DFT results

Mg2GaO2(BO3) (Pbam), at 300 K / r2SCAN / median mean free path Λ of thermal energy carriers: 35 nm / median heat-carrier speed: 4.3 km s⁻¹ / median relaxation time τ of the heat carriers: 8.0 ps
NdHO (P4/nmm), at 300 K / r2SCAN / median mean free path Λ of thermal energy carriers: 130 nm / median heat-carrier speed: 2.9 km s⁻¹ / median relaxation time τ of the heat carriers: 34 ps
Ba2LaF6 (Immm), at 300 K / r2SCAN / median mean free path Λ of thermal energy carriers: 32 nm / median heat-carrier speed: 2.2 km s⁻¹ / median relaxation time τ of the heat carriers: 11 ps
Sr2CaSe3 (Immm), at 300 K / r2SCAN+rVV10 / median mean free path Λ of thermal energy carriers: 34 nm / median heat-carrier speed: 2.2 km s⁻¹ / median relaxation time τ of the heat carriers: 15 ps
stannite Cu2CoSiS4, at 300 K / r2SCAN / median mean free path Λ of thermal energy carriers: 160 nm / median heat-carrier speed: 2.8 km s⁻¹ / median relaxation time τ of the heat carriers: 48 ps
MoAl3 (C2/m), at 600 K / r2SCAN / median mean free path Λ of thermal energy carriers: 17 nm / median heat-carrier speed: 4.1 km s⁻¹ / median relaxation time τ of the heat carriers: 3.6 ps
CaTiTeO6 (P312), at 300 K / r2SCAN / median mean free path Λ of thermal energy carriers: 30 nm / median heat-carrier speed: 3.1 km s⁻¹ / median relaxation time τ of the heat carriers: 8.8 ps
potassium tetraselenoantimonate (R3c), at 300 K / r2SCAN+rVV10 / median mean free path Λ of thermal energy carriers: 1.8 nm / median heat-carrier speed: 1.1 km s⁻¹ / median relaxation time τ of the heat carriers: 1.8 ps
Be2GeSiP4 (I-4), at 300 K / r2SCAN / median mean free path Λ of thermal energy carriers: 620 nm / median heat-carrier speed: 4.1 km s⁻¹ / median relaxation time τ of the heat carriers: 120 ps
MoPO4 (Cmcm), at 600 K / r2SCAN+U / median mean free path Λ of thermal energy carriers: 46 nm / median heat-carrier speed: 3.7 km s⁻¹ / median relaxation time τ of the heat carriers: 9.3 ps
Ti2GaC MAX phase (P63/mmc), at 300 K / r2SCAN / median mean free path Λ of thermal energy carriers: 68 nm / median heat-carrier speed: 4.1 km s⁻¹ / median relaxation time τ of the heat carriers: 16 ps
open-framework silicon (Si24), at 600 K / r2SCAN / median mean free path Λ of thermal energy carriers: 180 nm / median heat-carrier speed: 4.4 km s⁻¹ / median relaxation time τ of the heat carriers: 35 ps
manganese carbonate (P2/c), at 600 K / r2SCAN+U / median mean free path Λ of thermal energy carriers: 5.0 nm / median heat-carrier speed: 3.1 km s⁻¹ / median relaxation time τ of the heat carriers: 1.4 ps
gallium(III) telluride (Imm2), at 600 K / r2SCAN+rVV10 / median mean free path Λ of thermal energy carriers: 12 nm / median heat-carrier speed: 1.5 km s⁻¹ / median relaxation time τ of the heat carriers: 8.2 ps
Zr2Pd2InSb (I-42d), at 600 K / r2SCAN / median mean free path Λ of thermal energy carriers: 35 nm / median heat-carrier speed: 2.5 km s⁻¹ / median relaxation time τ of the heat carriers: 10 ps
SmMoO4F (P21/c), at 300 K / r2SCAN / median mean free path Λ of thermal energy carriers: 25 nm / median heat-carrier speed: 2.3 km s⁻¹ / median relaxation time τ of the heat carriers: 7.9 ps
IrP2 (P21/c), at 600 K / r2SCAN / median mean free path Λ of thermal energy carriers: 130 nm / median heat-carrier speed: 3.5 km s⁻¹ / median relaxation time τ of the heat carriers: 33 ps
PtTiO4 (I41md), at 600 K / r2SCAN / median mean free path Λ of thermal energy carriers: 25 nm / median heat-carrier speed: 3.4 km s⁻¹ / median relaxation time τ of the heat carriers: 6.3 ps
LaCuTeS (P21/c), at 600 K / r2SCAN / median mean free path Λ of thermal energy carriers: 13 nm / median heat-carrier speed: 2.1 km s⁻¹ / median relaxation time τ of the heat carriers: 6.1 ps
Ba2Sr2P2O (I4/mmm), at 300 K / r2SCAN+rVV10 / median mean free path Λ of thermal energy carriers: 16 nm / median heat-carrier speed: 2.3 km s⁻¹ / median relaxation time τ of the heat carriers: 7.0 ps
Cd4Be3Si3O12S (P-43n), at 600 K / r2SCAN / median mean free path Λ of thermal energy carriers: 68 nm / median heat-carrier speed: 2.6 km s⁻¹ / median relaxation time τ of the heat carriers: 17 ps
Ba2AlSbSe5 (Cmc21), at 300 K / r2SCAN+rVV10 / median mean free path Λ of thermal energy carriers: 7.3 nm / median heat-carrier speed: 1.6 km s⁻¹ / median relaxation time τ of the heat carriers: 4.7 ps
BiCoTeO6 (P-31c), at 600 K / r2SCAN+U / median mean free path Λ of thermal energy carriers: 9.6 nm / median heat-carrier speed: 2.4 km s⁻¹ / median relaxation time τ of the heat carriers: 5.4 ps
BaNi2S4 (P21/m), at 300 K / r2SCAN / median mean free path Λ of thermal energy carriers: 42 nm / median heat-carrier speed: 2.2 km s⁻¹ / median relaxation time τ of the heat carriers: 17 ps
K3B6O10Br (R3m), at 600 K / r2SCAN / median mean free path Λ of thermal energy carriers: 2.2 nm / median heat-carrier speed: 2.2 km s⁻¹ / median relaxation time τ of the heat carriers: 1.4 ps
RbKCa2Sb2 (P4mm), at 300 K / r2SCAN+rVV10 / median mean free path Λ of thermal energy carriers: 13 nm / median heat-carrier speed: 1.8 km s⁻¹ / median relaxation time τ of the heat carriers: 7.1 ps
CsSnSe2S (P-1), at 300 K / r2SCAN+rVV10 / median mean free path Λ of thermal energy carriers: 17 nm / median heat-carrier speed: 1.6 km s⁻¹ / median relaxation time τ of the heat carriers: 10 ps
HfSeS (P21/m), at 600 K / r2SCAN+rVV10 / median mean free path Λ of thermal energy carriers: 30 nm / median heat-carrier speed: 2.7 km s⁻¹ / median relaxation time τ of the heat carriers: 11 ps
Ba2SeF2 (I4/mmm), at 600 K / r2SCAN+rVV10 / median mean free path Λ of thermal energy carriers: 6.8 nm / median heat-carrier speed: 1.9 km s⁻¹ / median relaxation time τ of the heat carriers: 3.7 ps
Cd2P3Cl (C2/c), at 600 K / r2SCAN / median mean free path Λ of thermal energy carriers: 15 nm / median heat-carrier speed: 2.0 km s⁻¹ / median relaxation time τ of the heat carriers: 6.7 ps
LiNbO3-type zinc metastannate, at 600 K / r2SCAN / median mean free path Λ of thermal energy carriers: 24 nm / median heat-carrier speed: 3.3 km s⁻¹ / median relaxation time τ of the heat carriers: 6.4 ps
Ag2CoCr2S6 (C2/m), at 300 K / r2SCAN / median mean free path Λ of thermal energy carriers: 26 nm / median heat-carrier speed: 3.0 km s⁻¹ / median relaxation time τ of the heat carriers: 8.9 ps